First-principles data

crystal	symmetry	system	method	remark	result
tetragonal Au1 Cu2 S4 Si1	I-42m	-	r2SCAN	-	DOS near E_F (about ±0.2 eV) 0.663 states/eV per atom
tetragonal Fe1 Ni1 Zn2	P4/mmm	-	HSE06	doubtful: it includes the strain energy of another functional's geometry	ΔE_f -0.10 eV/atom
hexagonal Au1 C2 Cu1 V4	P-6m2	(11-20)-oriented surface, film 7.2 angstroms in thickness	PBEsol	-	electron work function 4.15 eV
cubic Ir7 Ru1	Fm-3m	neutral Ir vacancy (next to 12 Ir), 32-atom simulation cell	OFR2	-	DOS near E_F (about ±0.4 eV) 0.987 states/eV per atom